Calculated properties

SevenNet-l3i5 (machine-learned potential) predicts that orthorhombic LuNbO₄ (space group Cmmm) has a lowest zone-center optical phonon frequency (negative if imaginary) of -180.8 1/cm.